DFT results

Formula  Symmetry  Case  Functional  CBM depth below vacuum [eV]
W2MoSe6  P3m1  (0001) surface, ending in Se over W, Se, Se, W, Se and Se, from the bulk band edges  HSE  3.76
Zr2Ru3Sb2(10-11) surface  R3m, rhombohedral  outermost layer Zr, subsurface Ru, Sb, Ru, Zr and Ru, from the bulk band edges  HSE  1.91